hexagonal gallium nitride, Ge–N complex (Ge_Ga–Nᵢ), charge state 0 by DFT-r2SCAN (remark: such values missed their lab check, which had only other elements) => mean initial-state Ga 2p binding energy shift of 2 atoms at 2.5 Å from the defect centre, relative to the pristine crystal -0.39 eV, initial-state Ga 2p core-level shift ΔE_B with respect to the perfect crystal for the atom at 2.7 Å from the defect centre -0.27 eV, initial-state Ga 2p core-level shift ΔE_B with respect to the perfect crystal for the atom at 3.8 Å from the defect centre -0.18 eV
β-gallium oxide in C2/m, no. 12, interstitial O, charge state -2 by DFT-r2SCAN (remark: such values missed their lab check, which had only other elements) => initial-state Ga 2p core-level shift ΔE_B with respect to the perfect crystal for the atom at 2.0 Å from the defect centre -0.75 eV, Ga 2p BE(defective) − BE(pristine), initial state only, 2-atom mean for the lower-valued of 2 kinds of site at 2.1 Å from the defect centre -1.02 eV, initial-state ΔE_B(Ga 2p) w.r.t. perfect crystal (one atom at r = 2.1 Å from defect center, higher-valued of 2 site types at this r) -0.69 eV, mean initial-state Ga 2p binding energy shift of 2 atoms at 3.0 Å from the defect centre, relative to the pristine crystal -0.47 eV